First-principles data

Formula	Symmetry	System	Method	Remark	Result
(100) ScV2 surface	I4/mmm, #139	film thickness 7.9 Å	hybrid DFT (HSE06)	-	work function 3.21 eV
scandium oxyorthosilicate	I41/amd, #141	-	rigid-ion Morse (force field)	-	elastic constant C44 110.5 GPa; Poisson's ratio (Hill average) 0.269; longitudinal speed of sound in a polycrystal 9.881 km/s; transverse speed of sound in a polycrystal 5.552 km/s; elastic Debye temperature 795.7 K
In2PAs	Pmc21	-	DFT-PBEsol	-	volume 26.8 Å³/atom
CrMoFe8Rh2	P-4m2, #115	-	GAM	doubtful	net magnetic moment 2.08 μB/atom